First-principles data

At the r²SCAN+rVV10 level, CdSnBi2 (space group I-42d) shows an average volume per atom of 37.5 Å³ per atom. At the r2SCAN meta-GGA level, AlCuCa₂O₃S (space group P4/nmm) (gap: HSE06, wavelength: 589, thickness: 500) shows a computed E_P at the smallest direct gap of 1.31 eV. At the r2SCAN meta-GGA level, the (10-10) surface of GaHf3N2 (space group P63/mmc) (remark: on (10−10), next to Hf) shows an energy barrier for H₂O dissociation from the molecularly adsorbed state (r²SCAN) of 0.26 eV, a final-state energy for H₂O dissociation onto adjacent sites (r2SCAN) of -2.93 eV and a TS energy for H₂O bond scission calculated with the r2SCAN meta-GGA of -0.63 eV. According to r2SCAN meta-GGA, Ni3Si (space group P63/mmc) has a calculated density of 8.13 g/cm³, an energy relative to competing phases of 31 meV per atom, an atomisation energy per atom of 5.06 eV/atom and a total density of states (TDOS) at E_F of 0.49 per eV per atom. As measured, Ni3Si (Cu3Au type, Pm-3m) has a density of 7.905 g/cm³. At the r2SCAN meta-GGA level, Zn₂Si₅O₁₂ (space group P2) shows a magnetic moment per atom of 0.00 μ_B/atom. At the r2SCAN meta-GGA level, LiCo3B2 (space group P6/mmm) shows a shear elastic modulus of 90 GPa and an E of 230 GPa. At the HSE06+D3 level, Cd2GeS4 (space group I-42m) shows a magnetic moment per atom of 0.00 μ_B/atom. At the r2SCAN meta-GGA level, InCuSr (space group Pnma) shows an incompressibility of 45 GPa. According to r2SCAN meta-GGA, Ga(NH2)F2 (space group Cc) has an energy of the next band above the CBM at the same k-point, relative to the CBM of 4.40 eV, a smallest separation ΔE_min to the next band for near-edge hole states of 0.61 eV, a hole effective mass in the lightest direction of 1.15 m0, a hole effective mass in the heaviest direction of 20.31 m0, a splitting between the spin-up and spin-down valence band maxima of 0.00 eV and a vertical energy spacing from the valence band edge to the next band below of 0.73 eV. According to r2SCAN meta-GGA, Mo₃TiHf₂C₆ (space group P6₃/mcm) has a shear elastic modulus of 210 GPa and an E of 514 GPa. According to r2SCAN meta-GGA, VMg₂O₃ (space group Immm) has a shear elastic modulus of 126 GPa and an E of 305 GPa. According to r2SCAN meta-GGA, Cs₂C₂O₄(111) surface (space group Pbam) has a surface energy σ of 0.19 J/m^2. At the r2SCAN meta-GGA level, Tl₂La₅(110) surface (space group C2/c) (remark: on (110), next to La) shows an energy barrier for CH₄ dissociation from the molecularly adsorbed state (r²SCAN) of 0.69 eV, an activation barrier E_a for dissociative adsorption of CH₄(g) calculated with the r2SCAN functional of 0.52 eV, a final-state energy for CH₄ dissociation onto adjacent sites (r2SCAN) of -1.07 eV and a TS energy for CH₄ bond scission calculated with the r2SCAN meta-GGA of 0.52 eV. According to r2SCAN meta-GGA, AlMnTi (space group Cmcm) has an incompressibility of 87 GPa. According to DFT (PBEsol), Zr₈Ti₄In₄C₆Bi₃As (space group P3̄m1) has an enthalpy of formation of -0.69 eV/atom. At the r2SCAN meta-GGA level, Ni₃GeB (space group Im3̄) shows an enthalpy of formation of -0.08 eV/atom.